Calculated properties

With hybrid DFT (HSE06), we obtain for a defect pair of a Ga-for-In substitution and an Al-for-In substitution (Ga_In–Al_In) in bixbyite diindium trioxide in #206 (charge +1, spin 1/2, on the In site with 6 O at a mean 2.18 Å and the In site with 6 O at a mean 2.19 Å, about C1 symmetry, nucleus: In with 6 O at 2.12 to 2.35 Å, 2.35 Å from the atom with the most spin) an indium-115 quadrupole coupling constant eQV_zz/h of 187 MHz, an asymmetry parameter η of 0.63, a local spin population from Voronoi analysis of -0.005 electrons, a PAW-sphere s spin population of the atom of -0.002 electrons, a p contribution to the site's PAW-sphere spin magnetisation of -0.004 electrons and a d contribution to the site's PAW-sphere spin magnetisation of -0.001 electrons.